DFT results

When holes in orthorhombic SiP2 in Pbam is calculated with HSE06 + spin-orbit coupling, the absolute Seebeck coefficient S(T = 600 K) at doping level N = 1e+18 cm⁻³ is 642 uV/K, the absolute Seebeck coefficient S(T = 600 K) at doping level N = 1e+19 cm⁻³ is 444 uV/K, the absolute Seebeck coefficient S(T = 600 K) at doping level N = 1e+20 cm⁻³ is 250 uV/K and the absolute Seebeck coefficient S(T = 600 K) at doping level N = 1e+21 cm⁻³ is 86 uV/K.
We ran r²SCAN + spin-orbit coupling on electrons in Zn2Ga2O5 in R3m and found that its absolute Seebeck coefficient S(T = 600 K) at doping level N = 1e+18 cm⁻³ is -399 uV/K, its absolute Seebeck coefficient S(T = 600 K) at doping level N = 1e+19 cm⁻³ is -209 uV/K and its absolute Seebeck coefficient S(T = 600 K) at doping level N = 1e+20 cm⁻³ is -69 uV/K.